DFT (LDA) run on rhombohedral I₆SnZr (R-3, No. 148) finished: Γ-point frequency of the computational cell's topmost phonon branch = 169.1 cm⁻¹